First-principles data

[r2SCAN] Co3Be13Al2 (No. 119): modulus of elasticity in shear = 155 GPa, Young's modulus = 352 GPa
[r2SCAN] La8Pt3Te5 (No. 166): modulus of elasticity in shear = 17 GPa, Young's modulus = 47 GPa
[r2SCAN] CoPd2Ag (P-6m2): modulus of elasticity in shear = 49 GPa, Young's modulus = 133 GPa
[r2SCAN] MoRe3B4 (No. 156): modulus of elasticity in shear = 126 GPa, Young's modulus = 334 GPa